First-principles data

Crystal, Space group, System, Theory, Remark, Result
Pd9CuIn2, P4/mmm, "neutral Pd vacancy (site 4 of 4), 24-atom cell", DFT-HSE06, -, average DOS within approximately ±0.4 eV of the Fermi level 0.496 states/eV per atom
GaIrV6, "Pm-3, No. 200", -, rMS-RPBEl, -, average DOS within approximately ±0.4 eV of the Fermi level 0.916 states/eV per atom
Pt2S4SeTaTe, "Cm, No. 8", -, vdW-DF3-opt1, -, average DOS within approximately ±0.4 eV of the Fermi level 0.284 states/eV per atom
Mg2HfCu9, R-3m, "Co substituting for Cu (site 1 of 3), 1 in 36", DFT-r2SCAN, "doubtful: the run may have ended in a false, metastable or unconverged electronic or spin state", average DOS within approximately ±0.4 eV of the Fermi level 0.501 states/eV per atom; net spin magnetisation per cell 0.000 μB; largest atomic spin magnetic moment 0.002 μB
Mg5Pt20Sn2Zn13, "I4, No. 79", close pair, DFT-r2SCAN, -, average DOS within approximately ±0.4 eV of the Fermi level 0.216 states/eV per atom
rock-salt ZrC, Fm-3m, "Cd substituting for Zr, 6.25% Cd", DFT-PBEsol, -, average DOS within approximately ±0.4 eV of the Fermi level 0.248 states/eV per atom
CrFe2Al, P4/mmm, "Ti substituting for Cr, 1 in 8", DFT-PBEsol, -, average DOS within approximately ±0.4 eV of the Fermi level 0.998 states/eV per atom; spin polarization near EF 1.24 %; net spin magnetisation per cell 0.488 μB; largest atomic spin magnetic moment 0.348 μB
GaGe3Te4Y8, "R-3m, No. 166", "neutral antisite Ga on the Ge sublattice (GaGe), 32-atom cell", DFT-PBEsol, -, average DOS within approximately ±0.4 eV of the Fermi level 0.467 states/eV per atom
FOV, "P41212, No. 92", "neutral vanadium monovacancy (v_{V}), 24-atom cell", DFT-PBEsol, -, average DOS within approximately ±0.4 eV of the Fermi level 0.457 states/eV per atom; spin polarization near EF 99.65 %; net spin magnetisation per cell 11 μB; largest atomic spin magnetic moment 1.441 μB
Pt4CuAl3, C2/m, "Sn substituting for Al (next to 4 Al and 8 Pt), 1 in 12", DFT-PBEsol, -, average DOS within approximately ±0.4 eV of the Fermi level 0.272 states/eV per atom
Ba4CuPt7, "P2/m, No. 10", far pair, WC, -, average DOS within approximately ±0.4 eV of the Fermi level 0.453 states/eV per atom
Sc3PtC, Imma, "neutral Pt-on-Sc antisite (15-fold site), 30-atom cell", r²SCAN+D3(BJ), -, average DOS within approximately ±0.4 eV of the Fermi level 0.630 states/eV per atom
NpSb2Y, "P4/mmm, No. 123", -, DFT-HSE06, doubtful: the cell isn't fully relaxed, average DOS within approximately ±0.4 eV of the Fermi level 0.115 states/eV per atom; spin polarization near EF 32.84 %; largest atomic spin magnetic moment 3.791 μB; mixing enthalpy with respect to Fm-3m NpSb and Fm-3m YSb -161.4 meV per atom
Cr3Au5, Cmmm, "Cu substituting for Cr (8-fold site), 16.7% Cu", DFT-r2SCAN, not the ground state, average DOS within approximately ±0.4 eV of the Fermi level 0.485 states/eV per atom; spin polarization near EF 34.78 %; net spin magnetisation per cell 21.66 μB; largest atomic spin magnetic moment 3.978 μB
As2In3Sb, "P-3m1, No. 164", "neutral In monovacancy (VIn) (next to 6 As), 24-atom cell", HSE12s, -, average DOS within approximately ±0.4 eV of the Fermi level 0.415 states/eV per atom
La4PPdSe2, "P2/m, No. 10", -, LAK, -, average DOS within approximately ±0.4 eV of the Fermi level 0.660 states/eV per atom
CV2, P-3m1, "P substituting for C, 1 in 9", HISS, -, average DOS within approximately ±0.4 eV of the Fermi level 0.350 states/eV per atom
C7Hf5Ta2, "C2/m, No. 12", "neutral C monovacancy (VC) (site 4 of 4), 42-atom cell", GAM, -, average DOS within approximately ±0.4 eV of the Fermi level 0.231 states/eV per atom
BCo2LaP, "I4mm, No. 107", "neutral antisite B on the P sublattice (BP), 25-atom cell", HSE12s, -, average DOS within approximately ±0.4 eV of the Fermi level 0.363 states/eV per atom
N5Nb4, "I4/m, No. 87", -, DFT-PBEsol, -, average DOS within approximately ±0.4 eV of the Fermi level 0.237 states/eV per atom
PtTe2, "C2/m, No. 12", -, rVV10, -, average DOS within approximately ±0.4 eV of the Fermi level 0.378 states/eV per atom
Y2PtSi3, Fmmm, "neutral Pt vacancy, 24-atom cell", r²SCAN+SOC, -, average DOS within approximately ±0.4 eV of the Fermi level 0.347 states/eV per atom
Mn5Si3-type Si3Zr5, -, "substitutional Zn on the Si site (ZnSi), 1 in 12", HSE03, -, average DOS within approximately ±0.4 eV of the Fermi level 0.423 states/eV per atom
Ag3AlLa, "I4mm, No. 107", "substitutional Sn on the Al site (SnAl), 1 in 5", optB86b-vdW, -, average DOS within approximately ±0.4 eV of the Fermi level 0.657 states/eV per atom